Calculated properties

compound  space group  case  theory  calculated Eg [eV]
ordered Mg0.6Cd0.2Hg0.2Se0.2Te0.8  P1, triclinic  -  r2SCANh  2.29
AgCsTeCl6  P312, trigonal  (11-20) face, 3.5 Å thick film  DFT (PBEsol)  0.20
BaNiCu2  R-3m  (11-20) surface, 4.2 Å film  hybrid DFT (HSE06)  0.00
Pd3W  -  thin (100)-oriented layer, ~9 Å slab cut parallel to {0001} of the hexagonal parent structure, with Pt occupying the outermost Pd sites  HSE12s  0.00
InFrO2  I-42d, tetragonal  (110) face, 15.7 Å thick film  MS-PBEl  1.78
Al2Pd8Hf  Immm, orthorhombic  -  HISS  0.00
UBC (uranium borocarbide)  Cmcm, orthorhombic  (100) face, 5.4 Å thick film  hybrid DFT (HSE06)  0.00
Zn2Ag2La  -  thin (100)-oriented layer, thickness: approx. 8 Å, indexing: ordered cell, substitution: Hg for outermost Ag  SOGGA  0.00
Ga2MgTe4  R-3m, rhombohedral  -  HSE06+D3  0.67
ZnCuPt2  R-3m, rhombohedral  (11-20) face, 6.9 Å thick film  DFT (PBEsol)  0.00
Cu2NiCo2  I4mm, tetragonal  -  hybrid DFT (HSE06)  0.00
ordered Hf0.25Zr0.5Ti0.25Te2  P2/m, monoclinic  two-dimensional crystal, 1-layer slab  HSE06+D3(BJ)  0.00